compound, symmetry, method, d_max from Al to its first coordination shell [Å]
Al4PAs3, Amm2, DFT-PBEsol, 2.465